non-crystalline InGaZnO₄, O atom (bonded to 1 Ga and 3 Zn; 3.91 Å from the defect) at an O vacancy (charge +2; the missing O was bonded to 2 In and 2 Zn; nearest metals Zn at 2.1 Å, In at 2.3 Å, In at 2.4 Å, Zn at 2.6 Å and Ga at 3.2 Å) by DFT-r2SCAN (remark: such values missed their lab check; a learned potential made the glass) -> ¹⁷O quadrupolar coupling constant C_Q -3.12 MHz, EFG tensor asymmetry 0.47